Simulation summary

an isolated pair of neutral Zr and Tl atoms (lowest electronic state found, the interaction energy over the bare nuclei's repulsion) was studied in scalar-relativistic r²SCAN (remark: not checked against measurements; r2SCAN's free Zr atom has a configuration that isn't the lowest in CCSD(T); lacks spin-orbit coupling, which matters here), where its screening function at r = 1.8 Å equals 0.000439, its screening function at r = 2 Å equals 0.000197, its screening function at r = 2.2 Å equals 4.97e-05, its screening function at r = 2.4 Å equals -3.52e-05 and its screening function at r = 2.6 Å equals -7.82e-05. The O self-interstitial in rutile tin dioxide (charge +1, spin 1/2, about C1 symmetry, nucleus: Sn with 6 O at 2.06 to 2.07 Å, 4.27 Å from the atom with the most spin) was studied in PBEsol on HSE06 geometries, where its ∫(ρ↑ − ρ↓) dV over the atom's Voronoi cell equals 0.000 electrons. An O atom (bonded to 3 Ga at 1.84 to 1.90 Å) in amorphous Ga2O3 (defect-free, quenched sample 2) was studied in r²SCAN with semicore states (remark: such values missed their lab check; a learned potential made the glass), where its ¹⁷O QCC (C_Q) equals 4.27 MHz. Within DFT-r2SCAN, low-density amorphous InGaZnO4 (mass density 4.75 g/cm³) containing an H_i defect (q = -1, O–H group with O–Zn = 2.08, 2.13 Å, O–In = 2.17 Å, H···O = 2.58 Å to the next O) (remark: a learned potential made the glass; this method's wavenumbers just missed their lab check) is found to have a harmonic ν(O-H) of 3639 1/cm, a r(O–H) of 0.971 angstrom and a net Bader charge of H of 0.58 e. The jump of one solute V atom into a neighboring Ru vacancy in ruthenium (Ru) (space group P63/mmc, No. 194) (2.7 Å hop along (1, 1, 0) in fractional coordinates) was studied in LAK + a wind-force scattering model (remark: the same calculation in r2SCAN missed its lab check; its sign is often wrong in transition metals), where its electron-wind coefficient K = Z*_wind ρ for current along the jump (negative for a push along the electron flow) equals 140 uOhm cm. a free-standing (110) film of 10 cation layers cut from zinc blende (F-43m) AlN (4.4 × 4.4 × 4.4 Å cell setting, 2×2 lateral supercell, uptake of 3 H2O per 54 Å² of each surface) was studied in r²SCAN+rVV10 (remark: not checked against measurements), where its cation layer 1–2 spacing (surface layer = 1, avg. of both sides) equals 1.584 angstrom, its cation layer 2–3 spacing (surface layer = 1, avg. of both sides) equals 1.526 angstrom, its cation layer 3–4 spacing (surface layer = 1, avg. of both sides) equals 1.552 angstrom, its cation layer 4–5 spacing (surface layer = 1, avg. of both sides) equals 1.538 angstrom and its cation layer 5–6 spacing (surface layer = 1, avg. of both sides) equals 1.547 angstrom. Within rev-vdW-DF2, Ni/Si-terminated NiSi(111) with adsorbed CH2C(N)NH is found to have a q_Bader(ads) of -2.02 e, a ΔΦ upon adsorption (1 adsorbate per 1.16 nm²) of -0.44 eV and a harmonic ν_max of the adsorbate of 3401 1/cm. Within transition-state theory on RPBE//r²SCAN+rVV10, the etch step (*O)SiF3 + H2S(g) → *OH + SiF3(SH)(g) (H2S breaking the last Si-O back bond; once the site has reacted with 1 HF) on α-quartz SiO2(0001) surface with 9.7 geminal OH groups per nm² (lateral cell size: 1.44 nm²) (remark: r2SCAN+rVV10 missed its lab check on barriers) is found to have a base-10 logarithm of the reaction rate in s⁻¹ per unoccupied site, starting from the gaseous reactant at 1 Torr and 25 °C of -35.9, a base-10 logarithm of the reaction rate in s⁻¹ per unoccupied site, starting from the gaseous reactant at 1 Torr and 250 °C of -20.2 and a base-10 logarithm of the reaction rate in s⁻¹ per unoccupied site, starting from the gaseous reactant at 1 Torr and 600 °C of -11.6.